Computed values

film of CrB₄(101) on PrScO₃(101); r2SCAN+rVV10 (remark: this method failed a lab check: work of separation); work of separation: 2.08 J/m²
P21/c Co2Al9(101) on R-3m PdCoO2(01-12); r2SCAN+rVV10; work of separation: 2.66 J/m²; shortest distance across: 1.80 Å; contact potential: -0.78 eV
film of RuO₂(110) on Ba₂OTe(001); r2SCAN+rVV10 (remark: this method failed a lab check: work of separation); work of separation: 0.80 J/m²
Ti(0001) on NaCl(001) (rock salt structure); r2SCAN+rVV10 (remark: this method failed a lab check: a work of adhesion's change between two substrates); work of separation: 0.63 J/m²; work of adhesion (at most twice the metal's surface energy): 0.63 J/m²; contact angle: 137 degrees
film of Co₃O₄(110) on AlAs(110); r2SCAN+rVV10; work of separation: 1.85 J/m²; shortest distance across: 1.78 Å; interface dipole: -0.46 eV
P-31m Ta2N(10-10) on P4/ncc Sr3SiO5(110); r2SCAN+rVV10 (remark: this method failed a lab check: work of separation); work of separation: 2.09 J/m²
NiAl(110) on VSi2(11−21) (C40 structure); r2SCAN+rVV10; work of separation: 2.80 J/m²; work of adhesion (at most twice the metal's surface energy): 2.80 J/m²; spacing: 1.96 Å
film of CsAu(110) on hexagonal CdS(11-20); r2SCAN+rVV10; work of separation: 0.46 J/m²; shortest distance across: 2.80 Å; interface dipole: -1.80 eV